Ti4AuC2P (space group P-6m2) / r2SCAN / mean Bader charge on titanium atoms: 1.62 e / mean Bader charge on gold atoms: -1.14 e / mean Bader charge on carbon atoms: -2.00 e / mean Bader charge on phosphorus atoms: -1.31 e
Ca2RhZn3 (space group R-3m) / r2SCAN / mean Bader charge on calcium atoms: 1.30 e / mean Bader charge on rhodium atoms: -1.24 e / mean Bader charge on zinc atoms: -0.45 e
NiPd14Sb (space group Amm2) / r2SCAN / mean Bader charge on nickel atoms: 0.36 e / mean Bader charge on palladium atoms: -0.08 e / mean Bader charge on antimony atoms: 0.72 e
Sc3Ir2Sn3 (space group P-62m) / r2SCAN / mean Bader charge on scandium atoms: 1.57 e / mean Bader charge on iridium atoms: -1.79 e / mean Bader charge on tin atoms: -0.37 e